When Ga on Zn's site next to N on O's site in wurtzite ZnO [P63mc] (charge +1, spin 1/2, about Cs symmetry, nucleus: O with 4 Zn at 1.97 to 1.99 Å, 3.13 Å from the atom with the most spin, mean of 2 alike) is calculated with DD-PBE0 on HSE06 geometries, the isotropic ¹⁷O hyperfine coupling a is -8.70 MHz, the axial ¹⁷O hyperfine coupling b (A∥ = a + 2b) is -6.68 MHz, the quadrupole coupling eQVzz/h of ¹⁷O is -0.50 MHz and the net spin on the atom (in its Voronoi cell) is 0.037 electrons.
When F on O's site next to Ti on Hf's site in monoclinic HfO2 [P21/c] (charge -1, spin 1, on the O site with 3 Hf at a mean 2.08 Å, about C1 symmetry, nucleus: O with 2 Hf at 1.98 to 2.06 Å and 1 Ti at 2.13 Å, 2.13 Å from the atom with the most spin) is calculated with HSE, the isotropic ¹⁷O hyperfine coupling a is 1.69 MHz, the axial ¹⁷O hyperfine coupling b (A∥ = a + 2b) is -0.56 MHz, the net spin on the atom (in its Voronoi cell) is 0.021 electrons, the net s spin on the atom (in its PAW sphere) is -0.001 electrons and the net p spin on the atom (in its PAW sphere) is -0.004 electrons.
We ran HSE on Y on Al's site next to interstitial H in alpha-Al2O3 [R-3c] (charge 0, spin 1/2, about C1 symmetry, nucleus: O with 3 Al at 1.83 to 1.96 Å, 1 H at 2.00 Å and 1 Y at 2.07 Å, 2.0 Å from the atom with the most spin) (remark: this charge is never the stable one) and found that its isotropic ¹⁷O hyperfine coupling a is -47.2 MHz, its axial ¹⁷O hyperfine coupling b (A∥ = a + 2b) is -8.32 MHz, its quadrupole coupling eQVzz/h of ¹⁷O is 3.29 MHz, its field-gradient asymmetry η is 0.66, its net spin on the atom (in its Voronoi cell) is 0.046 electrons and its net s spin on the atom (in its PAW sphere) is 0.005 electrons.
When F on O's site next to N on O's site in monoclinic ZrO2 [P21/c] (charge +1, spin 1/2, on the O site with 3 Zr at a mean 2.09 Å and the O site with 3 Zr at a mean 2.09 Å, about C1 symmetry, nucleus: O with 3 Zr at 2.04 to 2.18 Å, 2.73 Å from the atom with the most spin) is calculated with HSE (remark: this charge is never the stable one), the isotropic ¹⁷O hyperfine coupling a is -14.3 MHz, the axial ¹⁷O hyperfine coupling b (A∥ = a + 2b) is -6.31 MHz, the net spin on the atom (in its Voronoi cell) is 0.037 electrons, the net s spin on the atom (in its PAW sphere) is 0.002 electrons and the net p spin on the atom (in its PAW sphere) is 0.031 electrons.
When a vanadium-on-hafnium substitution in hafnon (hafnium(IV) silicate) (charge 0, spin 1/2, about D2d symmetry, nucleus: O with 1 Si at 1.62 Å and 2 Hf at 2.12 to 2.26 Å, 4.04 Å from the atom with the most spin, mean of 8 alike) is calculated with DD-PBE0 on HSE06 geometries, the isotropic ¹⁷O hyperfine coupling a is -0.23 MHz, the axial ¹⁷O hyperfine coupling b (A∥ = a + 2b) is -0.23 MHz and the net spin on the atom (in its Voronoi cell) is 0.001 electrons.
When an oxygen vacancy defect adjacent to a titanium-on-magnesium substitution in magnesium monoxide (charge -1, spin 3/2, about C4v symmetry, nucleus: O with 5 Mg at 2.01 to 2.12 Å and 1 Ti at 2.24 Å, 2.24 Å from the atom with the most spin, mean of 4 alike) is calculated with DD-PBE0 on HSE06 geometries, the isotropic ¹⁷O hyperfine coupling a is -1.75 MHz, the axial ¹⁷O hyperfine coupling b (A∥ = a + 2b) is 1.26 MHz, the quadrupole coupling eQVzz/h of ¹⁷O is 0.24 MHz and the net spin on the atom (in its Voronoi cell) is 0.067 electrons.